{"formula": "amorphous indium gallium oxide (1:2 In:Ga) with one O replaced by N", "case": "O site originally coordinated by two Ga at 1.94 and 1.97 Å and one In at 2.19 Å", "xc": "r²SCAN", "remark": "a learned potential made the glass; not checked against measurements, and a related check on crystals missed; one site in one model", "V_O filling energy per ½N2 (charge +2 vacant, -1 occupied, ε_F at the CBM, negative if energy is released) [eV]": 1.76}